First-principles data

Formula & Symmetry & System & Theory & Remark & Total magnetic moment per cell [μB] & max. atomic spin moment m$_{s}$ [μB] \\
\hline
CdF2 & - & neutral F vacancy in a sheet, 36-atom cell & HSE06 & - & 1 & 0.071 \\
MgBaF$_{2}$Cl$_{2}$ & No. 8 & selenium atom occupying a chlorine lattice site (site 2 of 4), 1-in-8 replacement & PW91 & - & 1 & 0.677 \\
cubic perovskite MgKF$_{3}$ & - & neutral fluorine-site vacancy, supercell size: 40 atoms & PBE+D3 & doubtful: a missing or small moment may come from starting with too little spin, or none & 0.000 & 0.000 \\
HfSiO$_{4}$ & No. 216 & silver atom occupying a silicon lattice site, 1-in-4 replacement & PBE & - & 1 & 0.229 \\
WMoSe4 & P-3m1 & V substituting for Mo, 1 in 6 & r2SCAN+rVV10 & doubtful & 0.500 & 0.276 \\
CdO & No. 225 & phosphorus atom occupying an oxygen lattice site, 1-in-16 replacement & LDA & doubtful: the moment doesn't fit the electron count, so bands are partly filled on this k-mesh & 0.852 & 0.131 \\
Mg2TiGeO6 & R3 & neutral Mg-on-Ge antisite, 40-atom cell & AM05 & - & 2 & 0.214 \\
6H-SiC & No. 186 & vanadium atom occupying a silicon lattice site (site 2 of 3), 1-in-24 replacement & PBE & - & 1.001 & 0.916 \\